Computed values

Compound; Space group; Case; Functional; Result
Cr3 Mo2 N4 Ta3; #99; neutral Mo on the Cr site (MoCr) (14-fold site), supercell of 48 atoms; PBEsol+DMFT; "highest long-lived on-site d-electron moment in the paramagnetic (PM) phase 2.059 μB; largest instantaneous d-shell magnetic moment 2.642 μB"
InFeTa2O8; Cm; -; PBEsol+DMFT; "highest long-lived on-site d-electron moment in the paramagnetic (PM) phase 4.729 μB; largest instantaneous d-shell magnetic moment 4.755 μB"
orthorhombic magnesium silicon nitride; -; Pd substituting for Si (PdSi), on 1 of 8 sublattice sites; PBEsol+DMFT; "highest long-lived on-site d-electron moment in the paramagnetic (PM) phase 0.602 μB; largest instantaneous d-shell magnetic moment 1.185 μB"
Cu1 Hf1 Ti1; -; (110) thin film, thickness ~11 Å, Au replacing the outermost Cu atoms; PBEsol+DMFT; "highest long-lived on-site d-electron moment in the paramagnetic (PM) phase 0.552 μB; largest instantaneous d-shell magnetic moment 1.745 μB; quasiparticle mass enhancement 1.190"
(001)-oriented Al2 Mo1 surface; #63; 5.5 Å thick film; PBEsol+DMFT; "highest long-lived on-site d-electron moment in the paramagnetic (PM) phase 0.426 μB; largest instantaneous d-shell magnetic moment 1.841 μB; quasiparticle mass enhancement 1.243"
Al8 Pt5 Ru3; #221; -; PBEsol+DMFT; "highest long-lived on-site d-electron moment in the paramagnetic (PM) phase 0.151 μB; largest instantaneous d-shell magnetic moment 1.368 μB; quasiparticle mass enhancement 1.094"
1T-platinum disulfide; #164; Nb substituting for Pt (NbPt), on 1 of 9 sublattice sites; PBEsol+DMFT; "highest long-lived on-site d-electron moment in the paramagnetic (PM) phase 0.555 μB; largest instantaneous d-shell magnetic moment 1.688 μB"
TbNiAl2; Cmcm; -; PBEsol+DMFT; "highest long-lived on-site d-electron moment in the paramagnetic (PM) phase 0.000 μB; largest instantaneous d-shell magnetic moment 0.985 μB; quasiparticle mass enhancement 1.036"